Computed values

compound	case	theory	remark	result
β-Si3N4(10-10) with 4.5 NH2 and 4.5 NH per nm²	etch step (*N)3SiF + HF(g) + HF(g) → (*N)2SiF2 + *NH + HF(g) (HF breaking the Si-N back bond, with a second HF as the proton's relay), 1.32 nm² cell	HSE06-D3(BJ)//r²SCAN+rVV10	-	calculated pre-reaction bandgap of the thin slab with surface states 4.85 eV; slab HOMO energy vs. vacuum before the reaction step -5.67 eV; E_LUMO (slab, before reaction, vs. vacuum) -0.82 eV; calculated post-step slab gap (thin slab, incl. surface states, free of gaseous products) 4.78 eV; highest occupied eigenvalue of the reacted slab, referenced to the vacuum level, with no gas-phase products present -5.63 eV; lowest unoccupied energy level of the slab relative to vacuum after the reaction step and removal of any gaseous product -0.85 eV
Si(110), with one H on each top Si atom	etch step Br2(g) → Br (held as an anion, near the surface but with no covalent bond to it) + Br (on the site's own Si and its neighbour Si), with the surface's Si-Si (the named bond) parted (the first reaction of Br2 near the Si-Si chain bond of (*Si)(*SiH)SiBr2; once the site has reacted with 1 HBr), 1.25 nm² cell	HSE06-D3(BJ)//r²SCAN+rVV10	its k-points omit Γ, so the gap may be too wide	calculated pre-reaction bandgap of the thin slab with surface states 2.43 eV; slab HOMO energy vs. vacuum before the reaction step -5.82 eV; E_LUMO (slab, before reaction, vs. vacuum) -3.39 eV; calculated electronic gap of the thin slab model at the TS geometry, counting surface states 1.59 eV; calculated thin-slab band gap including surface states with the products adsorbed 1.97 eV
germanium (100) surface in the 2×1 reconstruction with one hydrogen atom at each end of every dimer	etch step (*Ge)2(*GeH)GeCl + HCl(g) → (*Ge)2GeCl2 + *GeH2 (HCl breaking the Ge-Ge dimer bond), 1.28 nm² cell	r²SCAN+rVV10	its k-points omit Γ, so the gap may be too wide	calculated pre-reaction bandgap of the thin slab with surface states 1.39 eV; calculated electronic gap of the thin slab model at the TS geometry, counting surface states 1.12 eV; calculated thin-slab band gap including surface states with the products adsorbed 1.45 eV
α-cristobalite SiO2(101) with 4.9 single silanols per nm²	reaction O-GaEt2* + N2O → O-GaEt(OEt)* + N2 (oxidant's insertion; following O-H* + GaEt3 → O-GaEt2* + C2H6; the grafted Ga is bonded to one O and one OH of the surface), 1.63 nm² cell	r²SCAN+rVV10	-	calculated pre-reaction bandgap of the thin slab with surface states included 4.67 eV; calculated E_gap (thin slab, incl. surface states, TS) 1.89 eV; calculated E_LUMO − E_HOMO of the thin slab after the step (surface states counted, any volatile product removed) 5.23 eV
clean GaP(110)	reaction As4(g) → As4* (adsorption of a growth species), 1.25 nm² cell	HSE06-D3(BJ)//r²SCAN+rVV10	its k-points omit Γ, so the gap may be too wide	calculated thin-slab gap with surface states, substrate before adsorption 2.34 eV; highest occupied level of the slab before adsorption, relative to vacuum -6.03 eV; E_LUMO − E_vac of the slab before adsorption -3.69 eV; calculated slab band gap with the molecule adsorbed 2.36 eV; highest occupied level of the slab with the molecule adsorbed, relative to vacuum -5.63 eV; lowest unoccupied level of the slab with the molecule adsorbed, relative to vacuum -3.28 eV
Si0.5Ge0.5(100)-(2×1), with one Cl on each dimer atom	etch step H(g) → H (on the site's neighbour Si), with the surface's Si-Si parted (the first reaction of H• near the Ge-Si back bond of (*Ge)(*Si)(*SiCl)GeCl), near the site: one Si that starts bonded to Si at 2.35, Si at 2.37, Si at 2.38 and Ge at 2.41 Å, 1.22 nm² cell	HSE06-D3(BJ)//r²SCAN+rVV10	its k-points omit Γ, so the gap may be too wide; one random arrangement of the alloy	calculated pre-reaction bandgap of the thin slab with surface states 1.89 eV; slab HOMO energy vs. vacuum before the reaction step -6.59 eV; E_LUMO (slab, before reaction, vs. vacuum) -4.70 eV; calculated thin-slab band gap including surface states with the products adsorbed 1.05 eV
bare (1-102) surface of α-Al₂O₃	etch step *AlBr + HBr(g) → *AlBr-Br + H (on 1 O), where Br is shared with Al (HBr splitting its H-Br bond; once the site has reacted with 1 HBr), 1.22 nm² cell	r²SCAN+rVV10	-	calculated pre-reaction bandgap of the thin slab with surface states 4.67 eV; calculated post-step slab gap (thin slab, incl. surface states, free of gaseous products) 4.69 eV
clean (110) AlAs	reaction Si2H6(g) → SiH3* + SiH3* (dissociative adsorption; SiH3 goes to the Al atom and SiH3 to the As atom) at two bonded surface atoms (bare Al and bare As), 1.36 nm² cell	HSE06-D3(BJ)//r²SCAN+rVV10	its k-points omit Γ, so the gap may be too wide	calculated pre-reaction bandgap of the thin slab with surface states included 2.20 eV; slab HOMO energy vs. vacuum before reaction -6.00 eV; pre-reaction slab LUMO (vs. vacuum) -3.81 eV; calculated E_gap (thin slab, incl. surface states, TS) 1.84 eV; calculated band gap of the thin slab with adsorbed products (surface states included) 2.29 eV